With TASK on r2SCAN+rVV10 geometries, we obtain for a polar Pca2_1 Hf0.5Zr0.5O2(001) slab between the (110) faces of two molybdenum electrodes shorted together (8 cation planes thick, ordered alloy, bcc Mo strained to fit the film, abrupt single-domain model, polarization counted from cubic fluorite, with 1 O removed for each outermost cation at its top interface) (remark: not checked against measurements) an interface-averaged electron Schottky barrier in the up-polarized state minus that in the down-polarized state of -0.64 eV.